DFT results

According to r2SCAN meta-GGA, H interstitial near the o-HfO2(100)/a-Al2O3 interface (0.2 Å into the amorphous Al2O3 from interface 1, bonded to 1 O at charge +1, bonded to 2 Al at charge -1, Fermi level at the VBM of orthorhombic HfO2, against H2 molecules) (remark: one site in one model; not checked against measurements) has a formation energy of the defect with charge q = +1 of -2.25 eV.